Calculated properties

[r²SCAN with half a core hole] amorphous In-Ga-Zn oxide (In:Ga:Zn = 1:3:6), O atom (neighbours Ga at 1.83 Å (which has 3 O), Zn at 2.04 Å (4 O), Zn at 2.12 Å (4 O), Zn at 2.21 Å (3 O); 2.49 Å from the defect) at an O vacancy (charge 0; the missing O was bonded to 1 Ga and 3 Zn; nearest metals Zn at 1.4 Å, Zn at 1.6 Å, Zn at 2.0 Å, Ga at 2.5 Å and Zn at 2.9 Å) (remark: such values missed their lab check; a learned potential made the glass): O K-edge XANES onset shift (same atom, with defect minus without) = -0.77 eV, defect-induced shift of the same atom's O K-edge absorption centroid = -0.32 eV
[LAK with a full core hole on r²SCAN geometries] amorphous InGaZnO4, O atom (neighbours Ga at 1.91 Å (which has 5 O), Zn at 2.01 Å (5 O), In at 2.08 Å (4 O); 2.61 Å from the defect) at an O vacancy (charge 0; the missing O was bonded to 2 In, 1 Ga and 1 Zn; nearest metals In at 1.8 Å, Zn at 1.9 Å, Ga at 2.2 Å, In at 2.7 Å and Zn at 3.2 Å) (remark: such values missed their lab check; a learned potential made the glass): O K-edge XANES onset shift (same atom, with defect minus without) = -0.34 eV, defect-induced shift of the same atom's O K-edge absorption centroid = -0.22 eV
[r²SCAN with a full core hole] amorphous In-Ga-Zn oxide (In:Ga:Zn = 5:1:6), O atom (neighbours In at 2.12 Å (which has 4 O), In at 2.19 Å (5 O), In at 2.26 Å (4 O), In at 2.46 Å (5 O); 2.33 Å from the defect) at an O vacancy (charge 0; the missing O was bonded to 4 In; nearest metals In at 1.5 Å, In at 2.1 Å, In at 2.2 Å, In at 2.6 Å and Zn at 3.7 Å) (remark: such values missed their lab check; a learned potential made the glass): O K-edge XANES onset shift (same atom, with defect minus without) = -0.25 eV, defect-induced shift of the same atom's O K-edge absorption centroid = -0.03 eV
[r²SCAN with a full core hole] amorphous 3:1:1 indium-gallium-zinc oxide, O atom (neighbours Ga at 1.86 Å (which has 4 O), In at 2.12 Å (5 O), In at 2.37 Å (6 O); 2.2 Å from the defect) at an O vacancy (charge +2; the missing O was bonded to 2 In and 1 Ga; nearest metals Ga at 1.9 Å, In at 2.2 Å, In at 2.2 Å, In at 3.4 Å and In at 3.8 Å) (remark: such values missed their lab check; a learned potential made the glass; includes a lasting rearrangement of the glass): O K-edge XANES onset shift (same atom, with defect minus without) = 0.32 eV, defect-induced shift of the same atom's O K-edge absorption centroid = 0.21 eV
[r²SCAN with a full core hole] amorphous 4:1:1 indium-gallium-zinc oxide, O atom (neighbours Ga at 1.90 Å (which has 5 O), In at 2.12 Å (5 O), In at 2.17 Å (5 O), In at 2.35 Å (5 O); 3.16 Å from the defect) at an O vacancy (charge +2; the missing O was bonded to 2 In and 2 Zn; nearest metals In at 2.0 Å, Zn at 2.4 Å, In at 2.7 Å, Zn at 2.8 Å and In at 3.4 Å) (remark: such values missed their lab check; a learned potential made the glass; includes a lasting rearrangement of the glass): O K-edge XANES onset shift (same atom, with defect minus without) = -0.07 eV, defect-induced shift of the same atom's O K-edge absorption centroid = 0.05 eV
[r²SCAN with half a core hole] amorphous 10:1:1 indium-gallium-zinc oxide, O atom (neighbours In at 2.06 Å (which has 4 O), In at 2.20 Å (6 O), In at 2.20 Å (6 O), In at 2.42 Å (5 O); 2.83 Å from the defect) at an O vacancy (charge 0; the missing O was bonded to 2 In and 1 Ga; nearest metals Ga at 1.8 Å, In at 2.1 Å, In at 2.6 Å, In at 3.1 Å and In at 3.2 Å) (remark: such values missed their lab check; a learned potential made the glass; it may ionize in a larger cell): O K-edge XANES onset shift (same atom, with defect minus without) = -0.58 eV, defect-induced shift of the same atom's O K-edge absorption centroid = -0.04 eV
[r²SCAN with half a core hole] amorphous 1:2:1 indium-gallium-zinc oxide, O atom (neighbours Ga at 1.81 Å (which has 4 O), Zn at 1.95 Å (4 O), In at 2.28 Å (4 O); 3.19 Å from the defect) at an O vacancy (charge 0; the missing O was bonded to 1 In and 2 Ga; nearest metals Ga at 1.4 Å, In at 1.7 Å, Ga at 2.9 Å, Zn at 3.3 Å and Ga at 3.4 Å) (remark: such values missed their lab check; a learned potential made the glass): O K-edge XANES onset shift (same atom, with defect minus without) = -0.47 eV, defect-induced shift of the same atom's O K-edge absorption centroid = -0.07 eV
[LAK with a full core hole on r²SCAN geometries] amorphous 1:3:2 indium-gallium-zinc oxide, O atom (of a hydroxyl; neighbours Ga at 2.05 Å (which has 5 O), In at 2.28 Å (5 O), In at 2.34 Å (6 O); H at 0.991 Å; 0.99 Å from the defect) at interstitial H (charge +1; as a hydroxyl; nearest metals Ga at 2.4 Å, Zn at 2.6 Å, In at 2.6 Å, Ga at 2.7 Å and Zn at 2.9 Å) (remark: such values missed their lab check; a learned potential made the glass): O K-edge XANES onset shift (same atom, with defect minus without) = 1.72 eV, defect-induced shift of the same atom's O K-edge absorption centroid = 0.78 eV